GGA-PBE run on sellaite (MgF2) finished: energy difference ΔE with respect to the Pa-3 phase = -68.04 meV/atom